| compound | space group | system | functional | remark | electron affinity [eV] |
|---|---|---|---|---|---|
| InGa2PSb2 | Cm | (010) surface, 8.5 Å film | LDA | - | 3.95 |
| Bi2Sb4Se3Te6 | Cm | sheet, 2 layers | HSE12s | doubtful | 4.49 |
| orthorhombic Zr₂TiGeO₈ | Imm2 | (010) face, 9.9 Å thick film | r2SCAN | - | 5.17 |
| rhombohedral Sc₂Se₃ | R-3m | atomically thin sheet, 3 layers thick | sX-LDA | - | 5.09 |
| orthorhombic HfSn₂GeO₈ | Immm | (010) face, 10.0 Å thick film | mBEEF | - | 5.88 |
| monoclinic In₂PAs | Cm | (010) face, 8.5 Å thick film | r2SCAN | - | 3.91 |
| orthorhombic Ga₂AlN₂P | Imm2 | (100) face, 10.2 Å thick film | r2SCAN+SOC | - | 3.60 |
| orthorhombic MnBiS₂Cl | Pnma | (010) face, 7.7 Å thick film | PBEsol | not the ground state | 4.23 |
| cubic CdO | Pm-3n | (111) face, 7.2 Å thick film | r2SCAN+rVV10 | - | 4.69 |
| YInI6 | C2 | sheet, 3 layers | MS1 | - | 4.53 |
| CdGeO3 | C2/c | (001) surface, 5.3 Å film | LDA | - | 5.08 |
| Y2Ge3N4O3 | - | (100) film, about 8 Å thick (on the ordered crystal's own axes) | HSE06 | - | 3.37 |
| orthorhombic SrO₃ | Aea2 | (100) face, 8.8 Å thick film | mBEEF | - | 1.29 |
| cubic NaBaHgBi | F-43m | (110) face, 5.7 Å thick film | r2SCAN+SOC | - | 2.30 |
| ullmannite-type IrBiTe | - | (001) face, 16.3 Å thick film | LDA | - | 4.80 |
| trigonal AlSiCN | P3m1 | (11-20) face, 10.8 Å thick film | r2SCAN | - | 3.05 |